Calculated properties

PBEsol with a finer k-mesh on r²SCAN+rVV10 geometries run on ferroelectric Pca2_1 Hf0.5Zr0.5O2(001) film sandwiched between Ti-terminated TiN(111) electrodes under short-circuit conditions, 8 cation planes thick, ordered alloy, rock-salt TiN strained to fit the film, single domain, polarization counted from cubic fluorite, with Si in place of all the outermost cations at its top interface, at the top electrode (remark: the same calculation in r2SCAN+rVV10 missed its lab check; an interface reacted; includes any change in the interface's bonding) finished: switching-induced shift of the electron injection barrier (P away from minus toward the electrode) = 1.06 eV
PBEsol on r²SCAN+rVV10 geometries run on (001)-oriented polar orthorhombic Hf0.5Zr0.5O2 (space group Pca2_1) between short-circuited (110)-oriented molybdenum electrodes, 8 cation planes thick, ordered alloy, bcc Mo strained to fit the film, abrupt single-domain model, polarization counted from cubic fluorite, with Ru in place of the metal of the electrode's first plane at its top interface, at the top electrode (remark: the same calculation in r2SCAN+rVV10 missed its lab check; an electrode reconstructed; includes any change in the interface's bonding) finished: switching-induced shift of the electron injection barrier (P away from minus toward the electrode) = -0.70 eV